Computed values

When interstitial-type H defect near the interface of an orthorhombic HfO2(100) layer on non-crystalline SiO2 (0.7 Å deep in the amorphous SiO2 measured from interface #1, number of bonds: 1 to O for charge +1 e, 1 to Si for charge -1 e) is calculated with HSE06 hybrid DFT (remark: one site in one model; this method missed its lab check), the thermodynamic transition level (+1/-1) with respect to the valence band maximum of orthorhombic HfO2 is 4.10 eV, the ε(+1/-1) below the CBM of orthorhombic HfO2 is 1.93 eV, the thermodynamic charge-state transition energy (+1/-1) measured from the valence band top of amorphous SiO2 is 4.64 eV and the Ec − E(+1/-1), amorphous SiO2 is 2.83 eV.